Q: What does transition-state theory on RPBE//r2SCAN+rVV10 give for the etch step H2O2(g) → H2O (near the surface, with no covalent bond to it) + O (on the site's own Si and its neighbour Si), with the surface's Si-Si (the named bond) parted (the first reaction of H2O2 near the Si-Si chain bond of (*Si)(*SiH)2Si(OH)) on Si(110) surface with each topmost Si atom bonded to one H atom (1.25 nm² cell) (remark: r2SCAN+rVV10 missed its lab check on barriers; a structure isn't fully relaxed; another bond may react more easily)?
A: The log10 of the rate of crossing the barrier in s⁻¹ (from the gas at 1 Torr, per free site, 25 °C) is -11.4, the log10 of the rate of crossing the barrier in s⁻¹ (from the gas at 1 Torr, per free site, 250 °C) is -5.4 and the log10 of the rate of crossing the barrier in s⁻¹ (from the gas at 1 Torr, per free site, 600 °C) is -2.0.

Task: estimate the transition-state theory on rev-vdW-DF2//r2SCAN+rVV10 result for the etch step (*O)SiF3 + HF(g) → *OH + SiF4(g) (HF breaking the last Si-O back bond; once the site has reacted with 2 HF) on a-SiO2 (4.1 F/nm²) (at the Si that starts bonded to F at 1.56, F at 1.57, F at 1.57 and O at 1.60 Å, whose 1.60 Å bond breaks, 1.45 nm² cell) (remark: r2SCAN+rVV10 missed its lab check on barriers; one patch of a glass that a learned potential made; one site of one small amorphous model; the surface is metastable, as it has a lower form).
Answer: log10 of the rate of crossing the barrier in s⁻¹ (from the gas at 1 Torr, per free site, 25 °C) -9.1, log10 of the rate of crossing the barrier in s⁻¹ (from the gas at 1 Torr, per free site, 250 °C) -4.4, log10 of the rate of crossing the barrier in s⁻¹ (from the gas at 1 Torr, per free site, 600 °C) -1.7, log10 of the rate constant of crossing the barrier in s⁻¹ (from the adsorbed state, 25 °C) -5.1, log10 of the rate constant of crossing the barrier in s⁻¹ (from the adsorbed state, 250 °C) 2.0 and log10 of the rate constant of crossing the barrier in s⁻¹ (from the adsorbed state, 600 °C) 5.7

Task: estimate the transition-state theory on RPBE//r2SCAN+rVV10 result for the etch step (*Ge)(*GeH)2Ge• + CH3Cl(g) → (*Ge)(*GeH)2GeCl + CH3(g) (the dangling bond taking Cl from CH3Cl) on Ge(110) surface with each topmost Ge atom bonded to one H atom (1.36 nm² cell) (remark: r2SCAN+rVV10 missed its lab check on barriers; semilocal DFT tends to lower or remove radicals' barriers).
Answer: log10 of the rate of crossing the barrier in s⁻¹ (from the gas at 1 Torr, per free site, 25 °C) -7.6, log10 of the rate of crossing the barrier in s⁻¹ (from the gas at 1 Torr, per free site, 250 °C) -2.7 and log10 of the rate of crossing the barrier in s⁻¹ (from the gas at 1 Torr, per free site, 600 °C) 0.1